{"formula": "Al2Co3Ga2", "sg": "R-3m, No. 166", "xc": "PET-OMat-S (machine-learned potential)", "formation energy [eV atom⁻¹]": -0.39}
{"formula": "Ag2CoCu3", "sg": "P-3m1, No. 164", "xc": "DFT (PBEsol)", "net magnetization [Bohr magnetons per atom]": 0.26}
{"formula": "Pt2PdGe", "sg": "Fmmm", "case": "Si substituting for Ge, 1 in 8", "xc": "hybrid DFT (HSE06)", "substitutional energy [eV]": -0.55}
{"formula": "Cd6HgTe7", "sg": "P1, No. 1", "case": "neutral H interstitial defect, supercell size: 28 atoms, reference: pure elements", "xc": "DFT (LDA)", "E_form [eV]": 1.33}